RPBE//r²SCAN+rVV10 predicts that the etch step (*O)2SiF2 + HF(g) + NH3(g) → (*O)SiF3 + *OH + NH3(g) (HF breaking the Si-O back bond, with NH3 as the proton's relay; once the site has reacted with 1 HF) on a-SiO2 with 4.1 F atoms/nm² (1.45 nm² slab cell, reaction at the Si with starting bonds of 1.56 and 1.57 Å to F and 1.60 and 1.60 Å to O, of which the 1.60 Å one is cleaved) (remark: r2SCAN+rVV10 missed its lab check on barriers; one patch of a glass that a learned potential made; one site of one small amorphous model; the surface is metastable, as it has a lower form) has an activation barrier relative to the adsorbed reactants of 0.30 eV, a ΔE‡ measured from the separated reactants of -0.10 eV, an E(TS) − E(adsorbed products) of 0.30 eV and an overall reaction barrier, taken as the greatest climb from any state to a later one on the energy profile including desorption of 0.30 eV.